First-principles data

HSE06-D3(BJ)//r²SCAN+rVV10 with a ωB97M-V cluster correction gives the reaction O-SiH2(NEt2)* + NH2 → O-SiH2(NEtCHMe)* + NH3 (hydrogen abstraction by a radical; following O-H* + SiH2(NEt2)2 → O-SiH2(NEt2)* + HNEt2; the grafted Si is bonded to one O of the surface) on low-cristobalite SiO2(101) carrying 4.9 single (Q³) SiOH groups per 100 Å² (lateral cell size 1.63 nm²) (remark: not checked against measurements; depends by tenths of an eV on whether the radical is hydrogen-bonded; depends on whether the radical takes a hydrogen bond) an E(TS) − E(adsorbed reactants) of 0.62 eV.

HSE06-D3(BJ)//r²SCAN+rVV10 predicts that the etch step (*Ge)SiI3 + I(g) → *Ge• + SiI4(g) (I• breaking the last Si-Ge back bond, from the Si side) on Ge(111), with one H on each top Ge atom (1.25 nm² cell) (remark: this method missed its lab check on barriers; a barrierless path may exist; its electronic state is in doubt; semilocal DFT tends to lower or remove radicals' barriers) has a forward activation barrier starting from the adsorbed reactant of 0.71 eV, a reverse activation energy from the adsorbed products of 0.71 eV and an overall energy barrier, desorption included (largest energy rise from any state to any later state) of 0.75 eV.